DFT results

third intermediate in the aqueous cleavage of the Ge-N bond of Ge(OH)3-NH2 (a cluster model of the oxidised surface of a nitride of Ge) by OH⁻, 3 further explicit waters, etchant at 1 mol/L, associative path; at this point: adduct by B3LYP-D4/C-PCM -> Ge-N distance (bond to the leaving group) 2.139 Å
fourth transition state in the aqueous cleavage of the Ge-N bond of Ge(OH)3-NH2 (a cluster model of the oxidised surface of a nitride of Ge) by F⁻, 3 further explicit waters, etchant at 1 mol/L, associative path; at this point: Ge-N breaks by B3LYP-D4/C-PCM -> Ge-N distance (bond to the leaving group) 2.864 Å, magnitude of the imaginary frequency 121 cm-1
the third intermediate in the aqueous cleavage of the Ge-N bond of Ge(OH)3-NH2 (a cluster model of the oxidised surface of a nitride of Ge) by F⁻, 3 further explicit waters, etchant at 1 mol/L, associative path; at this point: adduct by B3LYP-D4/C-PCM -> Ge-N distance (bond to the leaving group) 2.098 Å, Ge-F distance (new bond) 1.890 Å, angle between the new bond and the bond to the leaving group 169 degrees
first transition state in the aqueous cleavage of the Ge-N bond of Ge(OH)3-NH2 (a cluster model of the oxidised surface of a nitride of Ge) by HF with H3O⁺, 3 further explicit waters, etchant at 1 mol/L, its parts already together, associative path; at this point: Ge-F forms and H transfer by B3LYP-D4/C-PCM -> Ge-N distance (bond to the leaving group) 1.958 Å, magnitude of the imaginary frequency 99 cm-1, Ge-F distance (forming bond) 2.580 Å, angle between the forming bond and the bond to the leaving group 171 degrees
gaseous Ge(NH2)3⁻, singlet, anion of: triamidogermanium by ωB97X-D3(BJ) -> Ge-N distance (center to ligand) 1.947 Å, N-Ge-N angle 95 degrees
second intermediate in the aqueous cleavage of the Ge-N bond of Ge(OH)3-NHGe(OH)3 (a cluster model of the oxidised surface of a nitride of Ge) by F⁻, 3 further explicit waters, etchant at 1 mol/L, associative path; at this point: adduct by B3LYP-D4/C-PCM -> Ge-N distance (bond to the leaving group) 2.058 Å, Ge-F distance (new bond) 1.862 Å, angle between the new bond and the bond to the leaving group 175 degrees
gaseous Ge(hmds)2, hmds: bis(trimethylsilyl)amido by PBE0-D3(BJ) -> Ge-N distance (centre to ligand) 1.878 Å, intrinsic atomic orbital charge on the central Ge 0.65 e, Bader charge on the central Ge 1.13 e
gaseous Ge(NCO)4 by PBE0-D3(BJ) -> Ge-N distance (centre to ligand) 1.795 Å, intrinsic atomic orbital charge on the central Ge 1.55 e, Bader charge on the central Ge 2.41 e
first intermediate in the aqueous cleavage of the Ge-N bond of Ge(OH)3-NHGe(OH)3 (a cluster model of the oxidised surface of a nitride of Ge) by H2O2 (keeping its O-O bond), 3 further explicit waters, etchant at 1 mol/L, associative path; at this point: adduct by B3LYP-D4/C-PCM -> Ge-N distance (bond to the leaving group) 1.849 Å
gaseous Ge(NMe2), name: (dimethylamido)germanium by ωB97X-D3(BJ) -> Ge-N distance 1.814 Å
gaseous Ge(NMe2)⁻, triplet, anion of: (dimethylamido)germanium by ωB97X-D3(BJ) (remark: a ground state's spin is unsure) -> Ge-N distance 1.941 Å
first transition state in the aqueous cleavage of the Ge-N bond of Ge(OH)3-NHGe(OH)3 (a cluster model of the oxidised surface of a nitride of Ge) by H3PO4, 3 further explicit waters, etchant at 1 mol/L, associative path; at this point: Ge-O forms by B3LYP-D4/C-PCM -> Ge-N distance (bond to the leaving group) 1.923 Å, magnitude of the imaginary frequency 43 cm-1, Ge-O distance (forming bond) 2.801 Å, angle between the forming bond and the bond to the leaving group 74 degrees